Computed values

Hf6TeSe3 (No. 38) (at the lattice parameters of Ti6TeSe3) was studied in HSE06, where its mean density of states in a window of roughly ±0.2 eV centred on EF equals 0.243 states/eV per atom. Within PBEsol, TiAgZnCd (No. 99) (at the lattice parameters of TiAgZnIn) is found to have a mean density of states in a window of roughly ±0.2 eV centred on EF of 0.753 states/eV per atom, an average vF of 3.943 10⁵ m/s, a direction-averaged Drude plasma frequency of 4.758 eV, an ωp (basal plane) of 4.926 eV, an unscreened plasma frequency along c of 4.404 eV and a ρ0λ averaged over transport directions of 10.45 10⁻¹⁶ Ω m². Within LDA, fluorite-type lanthanum dihydride (No. 225) ((110) in-plane biaxial strain of +2%) is found to have a mean density of states in a window of roughly ±0.2 eV centred on EF of 0.323 states/eV per atom, an average vF of 5.009 10⁵ m/s, a strain energy per atom of 4.317 meV/atom and an avg. in-plane stress (+ = tension) of 2.640 GPa. Within HSE12, LaScOs (P4/nmm) is found to have a mean density of states in a window of roughly ±0.2 eV centred on EF of 0.480 states/eV per atom. Within r2SCAN, CaMgIn (No. 129) (pressurized to 3 GPa) is found to have a mean density of states in a window of roughly ±0.2 eV centred on EF of 0.378 states/eV per atom. Pt2Rh (I4/mmm) was studied in r2SCAN, where its mean density of states in a window of roughly ±0.2 eV centred on EF equals 1.847 states/eV per atom, its average vF equals 3.713 10⁵ m/s, its direction-averaged Drude plasma frequency equals 8.071 eV, its ωp (basal plane) equals 8.140 eV, its unscreened plasma frequency along c equals 7.931 eV and its ρ0λ averaged over transport directions equals 3.560 10⁻¹⁶ Ω m². Within HSE06, Ta2RhNiCu2Al2 (No. 115) (at the lattice parameters of Hf2RhNiCu2Al2) is found to have a mean density of states in a window of roughly ±0.2 eV centred on EF of 0.239 states/eV per atom. Within r²SCAN+rVV10, RhPt3 (Pmmm) is found to have a mean density of states in a window of roughly ±0.2 eV centred on EF of 1.795 states/eV per atom. beta-PtAl was studied in HSE03, where its mean density of states in a window of roughly ±0.2 eV centred on EF equals 0.286 states/eV per atom and its average vF equals 10.88 10⁵ m/s. MgCrF6 (No. 148) was studied in PBEsol, where its mean density of states in a window of roughly ±0.2 eV centred on EF equals 0.876 states/eV per atom, its near-EF spin polarization equals 100 % and its largest local spin magnetic moment μ_spin equals 1.698 μB. HfGeN2O (No. 107) (at the lattice parameters of HfZrN2O) was studied in MS0, where its mean density of states in a window of roughly ±0.2 eV centred on EF equals 0.074 states/eV per atom. YPd5Ga (No. 123) was studied in HSE06, where its mean density of states in a window of roughly ±0.2 eV centred on EF equals 0.245 states/eV per atom. Within HSE06, MgLaPt (No. 129) is found to have a mean density of states in a window of roughly ±0.2 eV centred on EF of 0.556 states/eV per atom. Within vdW-DF-cx, MoNi5 (P-62m) is found to have a mean density of states in a window of roughly ±0.2 eV centred on EF of 1.157 states/eV per atom. Within rMS-RPBEl, Heusler Co2FeSn (Fm-3m) is found to have a mean density of states in a window of roughly ±0.2 eV centred on EF of 0.344 states/eV per atom, an average vF of 5.167 10⁵ m/s, a near-EF spin polarization of -11.21 % and a largest local spin magnetic moment μ_spin of 3.097 μB. TiSTe (P-6m2) was studied in v2-sregTM, where its mean density of states in a window of roughly ±0.2 eV centred on EF equals 0.764 states/eV per atom, its near-EF spin polarization equals 18.96 % and its largest local spin magnetic moment μ_spin equals 0.111 μB.